Computed values

PF3 adsorbate on the clean (111) surface of copper, coverage 1.14 per nm², intact | r2SCAN+rVV10 | net Bader charge on the adsorbate -0.02 e | work function change on adsorption -0.09 eV
O vacancy in a-InGaZnO4, mean over O sites bonded to 2 Ga + 1 Zn | DFT (r2SCAN) (remark: a learned potential made the glass; not checked against measurements) | energy relative to the average O site (charge +2) 0.08 eV
dissociative ionisation of gas-phase C2H6 by electron impact, giving CH3⁺, neutral CH3 and 2 outgoing electrons, parent molecule: ethane | r2SCAN-D4//ωB97X-D3(BJ) | thermochemical threshold energy at 0 K 13.61 eV
uncovered (110) face of molybdenum, surface Mo atom (bonded to 10 Mo, and to C of the adsorbate; level with the adsorbate-free surface's top heavy atom) beside intact adsorbed imidazole, coverage 0.89 per nm² | RPBE ΔSCF on r2SCAN+rVV10 geometries (remark: its lab check passed, but had no case like this) | core-level Mo 3d5/2 binding energy (from the Fermi level, calibrated to one measured line) 227.65 eV | core-level Mo 3d5/2 binding-energy shift (relative to the substrate's own line) -0.24 eV
polar orthorhombic (Pca21) ZrO2 with Y on 6.25% of the cation sites and Nb on 6.25% of the cation sites, (001) film at 0% biaxial strain, one quasi-random Zr28Y2Nb2O64 cell, single domain, axis 1 the long one and 3 along the polarization as counted from fluorite | r2SCAN+rVV10 (remark: not checked against measurements) | piezoelectric constant e33 -1.74 C/m² | piezoelectric constant e31 -1.87 C/m² | piezoelectric constant e32 -1.97 C/m² | piezoelectric constant e15 -0.27 C/m² | piezoelectric constant e24 0.79 C/m²
Si36N22C28H54 model of a-SiCN:H at 39 at% H, reaction Si-C + H2O → Si-OH + H-C of one molecule with one Si-C bond, at one 1.91 Å bond picked for a low transition state, with the attacked Si bonded to 1 N and 3 C, and the leaving C to 4 Si at angles of 99°, 102° and 108° to the bond, at the transition state | r2SCAN+rVV10 (remark: the glass is a bond-switching model; other bonds change too; the highest of 3 saddles) | Bader charge of the attacked Si 2.87 e | Bader charge of the leaving C -2.64 e | Bader charge of the molecule's O -1.41 e | Bader charge of the transferred H 0.59 e
the reaction CH2NH2* → CH2* + NH2* on Ir(111) | rev-vdW-DF2 | C-N distance in the transition state (breaking bond) 2.01 Å | magnitude of the transition state's imaginary frequency (rigid slab) 442 cm-1 | net Bader charge on the adsorbate in the transition state -0.15 e | zero-point correction to the forward barrier -0.16 eV
clean W(110) single-crystal surface, ordered monolayer of the thiol C8H18S (R-SH → RS* + ½ H2, R = octyl), 4.04 molecules per nm², 2 per cell | rev-vdW-DF2 (remark: this kind of calculation missed its lab check) | monolayer thickness (from the uncoated surface's top atom to the molecules', not counting H) 9.5 Å
low quartz (silica), As_Si–Mg_Si complex, charge 0, spin 1/2, about C1 symmetry, nucleus: Si with 4 O at 1.61 Å, 1.61 Å from the atom with the most spin | PBEsol on HSE06 geometries (remark: HSE06, which gave the structure, may spread the hole too far) | net spin on the atom (in its Voronoi cell) 0.002 electrons
zinc-blende boron phosphide (F-43m), O_P center, charge -1, O relaxed off the site | DFT-PBEsol (remark: from a small supercell, whose images affect the defect strongly) | on-site force constant of O (softest direction) 4.2 eV/Å² | on-site force constant of O (intermediate direction) 8.1 eV/Å² | on-site force constant of O (stiffest direction) 28.2 eV/Å²
Ta3N5 (tantalum(V) nitride) (Cmcm), Na_i center | HSE06 + a hydrogenic model with r2SCAN's band mass (remark: a lower state may be missing; this method missed its lab check) | transition level above valence band (+1/0) 2.27 eV | transition level below conduction band (+1/0) 0.00 eV
non-crystalline In–Ga–Zn oxide with [In]:[Ga]:[Zn] = 2:1:3, O atom (bonded to 2 In and 2 Zn; to 3 In and 2 Zn without the defect; 3.16 Å from the defect) at an O vacancy holding one H (charge -1; as H on metal; the missing O was bonded to 1 In and 2 Zn; nearest metals Zn at 1.9 Å, Zn at 2.2 Å, In at 2.4 Å, In at 2.8 Å and Zn at 3.1 Å) | HSE06 on r2SCAN geometries (remark: such values missed their lab check; a learned potential made the glass; it may ionize in a larger cell; metals trap two of the electrons, and in HSE06 such forms are almost never as stable as charge +1; the sign means little, as η is near 1) | quadrupole coupling C_Q of ¹⁷O -1.98 MHz
the reaction CH3C(C)CCCH3* → 2 CH3CC* on Ru(10-11) | RPBE//rev-vdW-DF2 | activation barrier from the adsorbed reactant 0.84 eV
gas-phase dissociation InEtCl2 → InCl2 + C2H5 | r2SCAN-D4//ωB97X-D3(BJ) (remark: not checked against measurements) | bond dissociation energy at 0 K 2.20 eV
gaseous Nb(NtBu)Cl, name: (tert-butylimido)chloroniobium | PBE0-D3(BJ)//ωB97X-D3(BJ) (remark: the singlet is spin-contaminated, so the true gap is probably about twice this) | electronic energy of the singlet relative to the triplet 0.28 eV
gas-phase reaction BEt3 + NH3 → BEt2(NH2) + C2H6 | CCSD(T)//PBE0-D3(BJ) (remark: not checked against measurements) | reaction enthalpy at 298 K -127.9 kJ/mol
amorphous indium gallium oxide with an atomic In:Ga ratio of 1:2, In atom (bonded to 6 O at 2.07 to 2.23 Å), defect-free, quenched sample 2 | DFT (r2SCAN) (remark: such values missed their lab check, which had only other elements; a learned potential made the glass) | quadrupole coupling C_Q of ¹¹⁵In 139 MHz | field-gradient asymmetry η 0.53
gaseous NbBr5 in the saturated vapor over solid Nb2Br10, molecular crystal, space group P-1, 1 formula unit per primitive cell | PBE0-D4//rev-vdW-DF2 (remark: the same calculation in rev-vdW-DF2 missed its lab check on differences between like compounds; melting and decomposition are ignored) | mole fraction (at the temperature where the vapor pressure is 1 Torr) 1
freestanding (011)-oriented HfO2 thin film 8 cation layers thick, cut from the ferroelectric orthorhombic Pca2_1 phase, polar axis c, with 1 × (F⁻ added on the positive face and H⁺ added on the negative face) per 37 Å² cell | HSE06 on r2SCAN+rVV10 geometries (remark: not checked against measurements; sensitive to the arrangement of H; the k-mesh can miss a band edge) | ionisation energy (polarization's positive face) 8.99 eV | ionisation energy (polarization's negative face) 6.25 eV | electron affinity (polarization's positive face) 4.05 eV | electron affinity (polarization's negative face) 1.31 eV | calculated band gap (counting any surface states) 4.94 eV
methylated silica glass (SiCOH) with three Si atoms per methyl group (simulation cell Si30C10O55H30), reaction Si-O + HCl → Si-Cl + H-O of one molecule with one Si-O bond, at one 1.65 Å bond picked for a low transition state, with the attacked Si bonded to 3 O and 1 C, and the leaving O to 2 Si at an angle of 122° to the bond, before the molecule comes | r2SCAN+rVV10 (remark: the glass is a bond-switching model) | Bader charge of the attacked Si 3.16 e | Bader charge of the leaving O -1.63 e
O vacancy holding one H in amorphous In-Ga-Sn-Zn oxide (In:Ga:Sn:Zn = 2:1:1:2), charge -1, with H bonded to Ga at 1.60 Å, and 2.57 Å from the nearest O | DFT (r2SCAN) (remark: a learned potential made the glass; this method's wavenumbers just missed their lab check) | highest harmonic wavenumber of H 1769 cm-1 | Bader charge of H -0.46 e
gaseous AlMe(hfac)⁻, singlet, anion of: (hexafluoroacetylacetonato)(methyl)aluminium | ωB97X-D3(BJ) (remark: a ground state's spin is unsure) | Al-C distance (center to ligand) 1.943 Å | Al-O distance (center to ligand) 1.697 Å | C-Al-O angle 123 degrees | O-Al-O angle 114 degrees
wurtzite cadmium selenide (P63mc), La_Cd center | DD-RSH-CAM | distance from the La atom to its nearest neighbour, Se (charge +1) 2.85 Å | displacement of the La atom from the lattice site (charge +1) 0.46 Å
the reaction Cu(dmap)2(g) → Cu(s) + 3 C(s) + CO2(g) + N2(g) + 6 CH4(g), dmap: 1-dimethylamino-2-propoxide | r2SCAN+rVV10//rev-vdW-DF2 (remark: this method missed its lab check, putting depositions too far uphill) | electronic reaction energy -3.74 eV | reaction free energy with each gas at 1 bar (200 °C) -9.24 eV | reaction free energy with each gas at 1 bar (300 °C) -10.25 eV | reaction free energy with each gas at 1 bar (400 °C) -11.26 eV
a shorted capacitor of polar (Pca21) Hf0.5Zr0.5O2 (001) between N-ended TaN(111) electrodes, 8 cation planes thick, ordered alloy, rock-salt TaN strained to fit the film, abrupt single-domain model, polarization counted from cubic fluorite | r2SCAN+rVV10 (remark: not checked against measurements) | lower principal strain of the electrode to fit the film (positive if tensile) -2.6 % | higher principal strain of the electrode to fit the film (positive if tensile) -2.4 %
bare RuAl(110), C atom (in C8H12Pt; bonded to 2 H and Pt, and to Ru of the surface) of reacted Pt(MeCp)Me3 (split into C8H12Pt (on Al and Ru), CH3 (on Al and Ru) and H (on Ru)), coverage 1.00 per nm² | RPBE ΔSCF on r2SCAN+rVV10 geometries (remark: not checked against measurements; other products may be lower) | core-level C 1s binding-energy shift (relative to C bonded to 3 H and Pt in gaseous Pt(MeCp)Me3, after adding the adsorbate-free surface's work function) -1.22 eV
interstitial H in amorphous Ga-Zn oxide (Ga:Zn = 2:1), charge +1, as a hydroxyl whose O is bonded to Ga at 1.93 Å, Zn at 2.18 Å, Zn at 2.24 Å, with the next O 2.1 Å from H | DFT (r2SCAN) (remark: a learned potential made the glass; this method's wavenumbers just missed their lab check) | harmonic O-H stretch wavenumber 3668 cm-1 | O-H bond length 0.971 Å | Bader charge of H 0.59 e
gas-phase dissociative electron attachment e⁻ + 1-C6H12 → nPr⁻ + allyl, parent molecule: 1-hexene, allyl: allyl radical | B2GP-PLYP-D3(BJ)//ωB97X-D3(BJ) (remark: not checked against measurements) | thermochemical threshold energy at 0 K 3.19 eV
gaseous Fe(C6H6)⁻, quartet, anion of: (benzene)iron | ωB97X-D3(BJ) (remark: a ground state's spin is unsure) | Fe-C distance (center to ligand) 2.121 Å
amorphous indium zinc oxide with an atomic In:Zn ratio of 1:1, O atom (bonded to 1 In and 3 Zn; 3.57 Å from the defect) at interstitial H (charge -1; as H on metal; nearest metals In at 1.8 Å, Zn at 1.9 Å, In at 2.5 Å, In at 2.8 Å and Zn at 2.8 Å) | DFT (r2SCAN) (remark: not checked against measurements; a learned potential made the glass; usually not the lowest form at this charge; without the cell's charged background, about 0.2 eV higher per unit of positive charge; with the core hole its sign may differ) | initial-state O 1s binding-energy shift (relative to its element's mean in the defect-free film) 0.11 eV | initial-state O 1s binding-energy shift (relative to the same atom without the defect) 0.17 eV
decomposition of surface-bound N2H4 to surface-bound NH2NH and H on Rh(111) with 2.0 coadsorbed CH2CHCH2 per nm², 1.01 nm² cell | harmonic transition-state theory on rev-vdW-DF2 (remark: this method missed its lab check on clean surfaces' barriers) | log10 of the forward rate constant in s⁻¹ (200 °C) 6.5 | log10 of the forward rate constant in s⁻¹ (300 °C) 7.4 | log10 of the forward rate constant in s⁻¹ (400 °C) 8.1 | log10 of the backward rate constant in s⁻¹ (300 °C, per site at unit coverages) 3.6
atomistic model 2 of the all-amorphous HfO2-on-SiO2 stack, O atom (bonded to 1 Si at 1.61 Å and 1 Hf at 1.95 Å with an angle of 145°; 0.7 Å into the amorphous HfO2 from the interface) in a stack | PBEsol ΔSCF on HSE06 geometries (remark: atoms' shifts narrowly missed their lab check; one small model of the interface) | core-level O 1s binding-energy shift (relative to the mean line inside the amorphous HfO2) -0.15 eV | initial-state part of the O 1s shift (relative to the mean line inside the amorphous HfO2) -0.79 eV | final-state (screening) part of the O 1s shift (relative to the mean line inside the amorphous HfO2) 0.64 eV